Simulation summary

formula & symmetry & method & remark & hole mass (harmonic mean over directions) [m_e] \\
\hline
monoclinic Al1 Ca1 Cl5 & C2/c, No. 15 & HSE & doubtful & 1.960 \\